Simulation summary

When KNa2AsO4 (I-42m) is calculated with r²SCAN, the computed Eg^dir is 4.600 eV.
We ran LDA on Na2LiInBr2Cl4 (P1) and found that its ΔHf is -1.77 eV/atom.
We ran r²SCAN on TaNb (Fd-3m) and found that its ΔHf is 0.00 eV/atom.
We ran MS-B86bl on Ti2WPt (Fm-3m) and found that its ΔHf is -0.58 eV/atom.
When MoFe3Si2 (P4/mmm) (uniaxial strain ε = +0.8% along [001]) is calculated with HISS, the density of states within about 0.2 eV of the Fermi energy is 0.252 states/eV per atom.
When MoRu3 (Pmmn) is calculated with r2SCAN+D3(BJ)-ATM, the volume per atom is 13.9 A^3/atom.
We ran SOGGA on Al3B2NAs4 (R3m) and found that its volume per atom is 16.1 A^3/atom.
We ran PET-MAD-S 1.6 (machine-learned potential) on Ti6GaSn2 (P-62m) and found that its VRH shear modulus G is 46.69 GPa, its aggregate Young's modulus Y (VRH) is 122.7 GPa, its elastic tensor component C11 is 185.1 GPa, its elastic tensor component C12 is 78.01 GPa, its elastic tensor component C13 is 95.40 GPa and its elastic tensor component C33 is 112.4 GPa.
When Cd3HgSTe3 (R3m) is calculated with Stillinger-Weber (force field) (remark: without LO-TO splitting), the highest phonon wavenumber at q = 0 (without LO–TO splitting) is 334 cm-1.
We ran HSE on CaRuGa2 (P4/mmm) and found that its θD from elastic constants is 382.9 K.
When Cs2SrF4 (I4/mmm) is calculated with HSE, the computed Eg^dir is 7.642 eV.
We ran LDA on YSn3Sb4 (Pm-3m) (remark: doubtful: the cell and its end members may not have kept one structure) and found that its enthalpy of mixing ΔH_mix from the Fm-3m end members SnSb and YSb is 103.0 meV per atom.
We ran PET-MAD-S 1.6 (machine-learned potential) on Au4PdSn3 (Pmm2) and found that its VRH shear modulus G is 14.91 GPa, its aggregate Young's modulus Y (VRH) is 42.32 GPa, its Poisson's ratio νH in the Hill approximation is 0.419, its vL (polycrystal) is 2.990 km/s, its transverse sound velocity vt of the polycrystalline aggregate is 1.119 km/s and its θD from elastic constants is 135.3 K.
We ran r2SCAN+D3(BJ) on YHBrI (R3m) and found that its min. optical phonon freq. at Γ (imag. as negative) is 87.83 cm-1.
When Na2HOCl (P21/m) is calculated with r2SCAN+D3(BJ), the mean high-frequency relative permittivity is 2.345 and the long-wavelength refractive index n∞ averaged over polarisation directions is 1.531.
When Ba3La4O9 (R-3) is calculated with GGA-PBEsol, the min. optical phonon freq. at Γ (imag. as negative) is -189.2 cm-1, the mean high-frequency relative permittivity is 4.412, the long-wavelength refractive index n∞ averaged over polarisation directions is 2.101 and the optical birefringence (extraordinary minus ordinary) is 0.025.
We ran r²SCAN on Mg3NbN3 (Cmcm) and found that its VRH shear modulus G is 52.80 GPa, its aggregate Young's modulus Y (VRH) is 136.3 GPa, its ω_max(Γ) of the simulation cell is 831.7 cm-1, its Poisson's ratio νH in the Hill approximation is 0.290, its vL (polycrystal) is 6.897 km/s and its transverse sound velocity vt of the polycrystalline aggregate is 3.748 km/s.
We ran r2SCAN+SOC on In2Al4N3Sb3 (P3m1) and found that its volume per atom is 20.7 A^3/atom.
When Mg2Al2S3Te2 (P-3m1) is calculated with LDA, the computed Eg^dir is 2.691 eV.
We ran rev-vdW-DF2 on Ba2Ir2CoRhB4 (C222) and found that its ΔHf is -0.45 eV/atom.
We ran GGA-PBEsol on YLuH4 (P4/nmm) (2/2 SL) and found that its θD from elastic constants is 432.6 K.
We ran r2SCAN+rVV10+SOC on PbBi2S4 (R-3m) and found that its ΔHf is -0.43 eV/atom.
We ran OFR2 on Y3FeSb (Pm-3m) and found that its ΔHf is -0.25 eV/atom.
We ran WC on V4GaGe (P4/mmm) (ε_biax = -2% in the (001) plane) and found that its computed energy gap is 0.00 eV.
We ran MGGAC on Ba2MgS2I2 (I4/mmm) and found that its conduction-band effective mass is 0.52 m0.
We ran rVV10 on ZrHfSe2Te2 (P2/m) and found that its ΔHf is -1.04 eV/atom.
We ran r2SCAN+SOC on Nb2Pt (P4/nmm) and found that its volume per atom is 17.2 A^3/atom.
We ran optB86b-vdW on Ag3Sc2Au2Zn (P-4m2) (remark: doubtful: it includes the strain energy of another functional's geometry) and found that its ΔHf is -0.42 eV/atom.
When WRu3N4 (P3m1) is calculated with GGA-PBEsol, the min. optical phonon freq. at Γ (imag. as negative) is 52.18 cm-1, the phonon contribution to the c-axis resistivity at 300 K is 128.8 uOhm cm and the dimensionless electron–phonon coupling λel-ph is 0.975.
When LiBiOSe (P4/nmm) ((001) plane strained biaxially by -2.25%, remaining dimensions unchanged) is calculated with MS1, the computed energy gap is 1.73 eV.
We ran LDA on In2GaN3 (P-3m1) (+1.5% uniaxial strain along [0001], other dimensions held) and found that its strain energy per atom is 2.820 meV per atom and its tension-positive uniaxial stress is 6.077 GPa.
When Ag2InAlS2Se2 (P1) is calculated with MACE-MPA-0 (machine-learned potential), the ΔHf is -0.57 eV/atom.